{"formula": "amorphous In-Ga-Zn oxide (In:Ga:Zn = 5:1:3)", "case": "In atom (bonded to 5 O and 1 H; to 5 O without the defect; 2.17 Å from the defect) at an O vacancy holding one H (charge +1; as H on metal; the missing O was bonded to 3 In and 1 Zn; nearest metals In at 1.9 Å, In at 2.5 Å, In at 2.5 Å, Zn at 2.6 Å and In at 3.3 Å)", "xc": "HSE06 on r2SCAN geometries", "remark": "such values missed their lab check, which had only other elements; a learned potential made the glass; includes a lasting rearrangement of the glass; the sign means little, as η is near 1", "quadrupole coupling C_Q of ¹¹⁵In [MHz]": 266}
{"formula": "In-Ga-Zn oxide (amorphous, 1:3:2 metal atomic ratio)", "case": "In atom (bonded to 5 O; 4.00 Å from the defect) at an O vacancy holding one H (charge +1; as H on metal; the missing O was bonded to 2 In, 1 Ga and 1 Zn; nearest metals Ga at 1.7 Å, In at 2.1 Å, In at 2.6 Å, Zn at 2.6 Å and Ga at 3.7 Å)", "xc": "LAK on r2SCAN geometries", "remark": "such values missed their lab check, which had only other elements; a learned potential made the glass", "quadrupole coupling C_Q of ¹¹⁵In [MHz]": -100}
{"formula": "NiSi2 (nickel disilicide)", "sg": "Fm-3m", "case": "stoichiometric crystal", "xc": "r2SCAN + transition-state theory with r2SCAN vibrations", "remark": "this method missed its lab check on diffusion in compounds; which defect holds an off-stoichiometry is unsure; leaves out a mechanism that could be faster", "Arrhenius activation energy at 300 °C of the net-transport (not tracer) diffusivity of Ni [eV]": 2.90, "log10 of the net-transport (not tracer) diffusivity of Ni in cm²/s at 100 °C": -38.6, "log10 of the net-transport (not tracer) diffusivity of Ni in cm²/s at 300 °C": -25.0, "log10 of the net-transport (not tracer) diffusivity of Ni in cm²/s at 400 °C": -21.2, "prefactor of the net-transport (not tracer) diffusivity of Ni [cm²/s]": 3, "activation volume of the net-transport (not tracer) diffusivity of Ni [atomic volumes]": 0.73}
{"formula": "gaseous SnH2Et", "case": "name: ethyldihydridotin", "xc": "ωB97X-D3(BJ)", "Sn-H distance (center to ligand) [Å]": 1.721, "Sn-C distance (center to ligand) [Å]": 2.154, "C-Sn-H angle [degrees]": 109, "H-Sn-H angle [degrees]": 107}
{"formula": "Mo(PF2)(PF3)3* on Mo(110)", "xc": "rev-vdW-DF2", "net Bader charge on the adsorbate [e]": -1.19, "work function change on adsorption (one adsorbate per 1.75 nm²) [eV]": 0.52, "highest harmonic wavenumber of the adsorbate [cm-1]": 837}
{"formula": "wurtzite GaN with Sc on 25% of the cation sites", "case": "(0001) film at -3% biaxial strain, one quasi-random Ga36Sc12N48 cell, uniform polarization reversal through the layered hexagonal structure", "xc": "r²SCAN", "remark": "not checked against measurements", "switching barrier [meV per formula unit]": 545.4, "energy of the reversed state relative to the start, with the dopants left in place [meV per formula unit]": 1.4}
{"formula": "bare MgO(100)", "case": "surface O atom (bonded to 4 Mg, and to Hf of the adsorbate; 0.5 Å above the adsorbate-free surface's top heavy atom) beside intact adsorbed HfCl4, coverage 0.71 per nm²", "xc": "PBEsol ΔSCF on r2SCAN+rVV10 geometries", "remark": "its lab check passed, but had no case like this; a bond of the surface opens", "core-level O 1s binding energy (from the vacuum level of the adsorbate-free surface, calibrated to one measured line) [eV]": 535.79, "core-level O 1s binding-energy shift (relative to the substrate's own line) [eV]": 1.75}
{"formula": "clean tungsten (110) surface", "case": "reaction [C7H18NSi]* + Hf(NMe2)4 → NMe2* + [C7H18NSi]Hf(NMe2)3* (Hf(NMe2)4 = tetrakis(dimethylamido)hafnium) at a full inhibitor layer of (diethylamino)trimethylsilane (bound by SiMe3(NEt2) → SiC7H18N* + ½ H2; 2.0 per nm²), 1.48 nm² cell, gas at 10 Pa", "xc": "transition-state theory on optB88-vdW//r2SCAN+rVV10", "remark": "not checked against measurements; an unconfirmed saddle; its electronic state is in doubt; with estimated vibrations", "log10 of the rate constant of the reaction from the adsorbed state in s⁻¹ (250 °C)": -13.2}